Computed values

gas-phase oxidative addition Ru(tmm)(CO)2 + H2S → RuH(tmm)(SH)(CO)2, tmm: trimethylenemethane
functional: ωB97X-D3(BJ)
remark: a species has a lower, rearranged form; a species is a high-lying triplet, not what would really form
S-H distance (broken bond, in the product): 3.09 Å
S-H Mayer bond order (broken bond, in the product): 0.00
Ru-S distance (new bond in the product): 2.30 Å
Ru-S Mayer bond order (new bond in the product): 1.11
Ru-H distance (new bond in the product): 1.59 Å
Ru-H Mayer bond order (new bond in the product): 0.84